First-principles data

With TM, we obtain for a Sc$_{Li}$[0] center in Li1 Pd1 Sc1 Sn1 in #216 (32 atoms per supercell) (remark: doubtful: the moment doesn't fit the electron count, so bands are partly filled on this k-mesh) a total magnetic moment per cell of 0.903 Bohr magnetons and a largest local spin magnetic moment μ$_{spin}$ of 0.346 Bohr magnetons.